First-principles data

r2SCAN predicts that BAs (F-43m) (in tension along [111], other stresses relaxed) has a min. B-As distance at max. stress (neighbors defined at zero strain) of 2.08 angstrom and a length of the longest original B–As bond at the stress maximum of 2.42 angstrom.